Calculated properties

With HSEsol, we obtain for a (100) slab of Pt₄Ni₅ (thickness ≈ 8 Å, indexed as {110} in the underlying cubic cell, Fe substituted for the outermost Ni) (remark: doubtful: the cells may be in different spin or electronic states, so their differences needn't come from the stated change) a net moment of 1.23 μB per atom.
Calculations on BaPd₂Ga (Pmmn, #59) with hybrid DFT (HSE06) yield a density of states within about 0.2 eV of the Fermi level of 0.318 states/eV per atom.
With hybrid DFT (HSE06), we obtain for Sn substituting for In in La3RhPt2In3 (P31m) (1 in 9) a substitution energy of -0.44 eV.
With DFT (r2SCAN), we obtain for Mo₂Rh₂Pt₅ (C2/m, #12) a volume of 14.9 Å³ per atom.
With PBEsol+DMFT, we obtain for NiGaF6 (R-3) a largest lasting moment of a d shell in the paramagnet of 2.815 μB and a largest instantaneous moment of a d shell of 2.844 μB.
Calculations on a neutral zirconium-site vacancy (VZr) (12-fold site) in Zr₆GaBi₂ (P6̄2m, #189) (27-atom simulation cell) with DFT-PBEsol yield a density of states within about 0.4 eV of the Fermi level of 0.758 states/eV per atom.
Calculations on an InSeO₃F(1 0 0) slab (P2₁/m, #11) (slab thickness = 8.4 Å) with DFT-PBEsol yield a surface energy of 0.39 J/m².
With DFT (r2SCAN), we obtain for a Nb₅Te₄(1 1 0) slab (I4/m, #87) (slab thickness = 7.3 Å) a surface energy of 0.43 J/m².
With DFT-PBEsol, we obtain for Ti₄Pd₄Zn (I4/mmm, #139) (remark: without LO-TO splitting) a top optical phonon of 281 cm⁻¹.
With DFT (r2SCAN), we obtain for a tin-on-iron substitution (SnFe) in cubic strontium ferrate(IV) (sublattice concentration 1/7) a lattice constant a of 3.871 Å, a mean distance from the doped site to its 6 nearest neighbours of 2.020 Å and a change in volume per atom of 3.470 %.
Calculations on a (100) slab of CaPd₂InGa (approximately 9 Å thick, indexed in the ordered unit cell, with Si on the outermost Ga sites) with HSE12 yield a computed band gap of 0.00 eV.
With r²SCAN+rVV10, we obtain for a neutral oxygen-site vacancy (VO) (next to 1 Cr, 4 Mg and 1 Ni) in Mg₆CrNiO₈ (P4/mmm, #123) (32-atom simulation cell) a density of states within about 0.4 eV of the Fermi level of 0.110 states/eV per atom, a spin polarisation near the Fermi level of -28.08 %, a net spin moment of the cell of 10.11 μB and a largest spin moment on one atom of 3.157 μB.
With hybrid DFT (HSE06), we obtain for CoIr₅Cu₂Al₆ (Pm, #6) (remark: doubtful: it includes the strain energy of another functional's geometry) an energy of mixing from Co3CuAl3 and Ir3CuAl3 in the R3m structure of -14.61 meV/atom.
Calculations on β-LiPb with DFT (r2SCAN) yield a density of states within about 0.4 eV of the Fermi level of 0.311 states/eV per atom.
Calculations on the (1 1 0) surface of LiPF₆ (lithium hexafluorophosphate) (Fm3̄m, #225) (slab thickness = 12.9 Å) with hybrid DFT (HSE06) yield a computed band gap of 9.44 eV.
With DFT (r2SCAN), we obtain for Cu₅Hg₂Al (Fmmm, #69) a lattice constant c of 12.56 Å, a density of 10.96 g/cm³, a mean distance to the nearest neighbour of 2.571 Å and a mean distance from Al to its 8 nearest neighbours of 2.506 Å.
Calculations on Ti₃Zn₂Ga (Cmmm, #65) with DFT-PBEsol yield a lowest optical phonon at the zone centre (negative if imaginary) of 126.4 cm⁻¹.
With DFT (r2SCAN), we obtain for NbVP (P31m, #157) a lattice constant a of 6.566 Å and a lattice constant c of 3.346 Å.
With DFT-PBEsol, we obtain for a neutral interstitial lithium atom (Liᵢ) in RbCl₂F (P4/mmm, #123) (32-atom simulation cell) a net spin moment of the cell of 1 μB and a largest spin moment on one atom of 0.377 μB.
Calculations on a (100) slab of Mg₄CuZn (thickness of about 13 Å, with substitution of the outermost Mg by In) with PBEsol+D3(BJ) yield a work function of 4.19 eV.
Calculations on a chlorine-on-selenium substitution (ClSe) (site 4 of 4) in TiSnPt₂Se₈ (P1̄, #2) (sublattice concentration 1/16) with DFT (LDA) yield a density of states within about 0.4 eV of the Fermi level of 0.299 states/eV per atom.
Calculations on a neutral interstitial hydrogen atom (Hᵢ) in Hf₂NiSi₂ (C2/m, #12) (30-atom simulation cell) with HSEsol (remark: doubtful: the average over energy may be far from the value at the Fermi level itself, and can even change the other way) yield a density of states within about 0.4 eV of the Fermi level of 0.358 states/eV per atom.
Calculations on a neutral aluminum antisite on the calcium site (AlCa) (next to 12 Al, 1 Ca and 3 Y) in Ca₃YAl₈ (P3m1, #156) (36-atom simulation cell) with HISS yield a density of states within about 0.4 eV of the Fermi level of 0.428 states/eV per atom.
Calculations on a Hf₄InSn(1 0 1) slab (P4/mcc, #124) (slab thickness = 4.3 Å) with DFT-PBEsol yield a computed band gap of 0.00 eV.
With hybrid DFT (HSE06), we obtain for a sulfur-on-carbon substitution (SC) in hexagonal tungsten monocarbide (sublattice concentration 1/18) a density of states within about 0.4 eV of the Fermi level of 0.088 states/eV per atom.
With DFT (LDA), we obtain for a CsRbBi₂S₄(1 0 0) slab (C2, #5) (slab thickness = 19.6 Å) (remark: doubtful: it includes the strain energy of another functional's geometry) a surface energy of 0.23 J/m².
Calculations on Ru₄Co (R3̄m, #166) with DFT (r2SCAN) (remark: doubtful) yield an energy of formation of 0.17 eV per atom.
With WC, we obtain for a neutral sulfur antisite on the mercury site (SHg) (site 1 of 3) in ordered Hg₀.₅Zn₀.₅S (Pm, #6) (24-atom host supercell, chemical potentials taken from the elemental phases) a defect formation energy of 1.46 eV.
Calculations on a neutral gallium-site vacancy (VGa) in MgZn₆Ga₂ (Immm, #71) (27-atom simulation cell) with DFT (r2SCAN) yield a density of states within about 0.4 eV of the Fermi level of 0.289 states/eV per atom.
With PET-OMat-S (machine-learned potential), we obtain for TiAuCu2 (Fm-3m) (remark: doubtful: the cell and its end members may not have kept one structure) an energy of mixing from AuCu and TiCu in the P4/mmm structure of -130.8 meV/atom.
Calculations on a 2D slab of LaHBr₂ (P6₃/mmc, #194) (3L) with r²SCAN+D3(BJ) yield an electron affinity of 3.13 eV.
Calculations on the (11-20) surface of Cd3ZnS4 (R3m) (6.0 Å film) with hybrid DFT (HSE06) yield a computed band gap of 2.85 eV.